Computed values

r2SCAN+rVV10 run on freestanding Hf₀.₅Zr₀.₅O₂ membrane with (111) faces and 5 cation layers, derived from the monoclinic P21/c polymorph, alternating Hf and Zr planes, 1 × (2 N substituted for 3 O) per 49 Å² cell on each surface (remark: not checked against measurements) finished: mean bond distance from O to its 4 nearest-neighbor cations at the surface where the vacuum level is higher = 2.22 angstrom, mean atoms-in-molecules (AIM) charge per O atom bonded to 4 cations at the face whose vacuum level lies higher = -1.37 e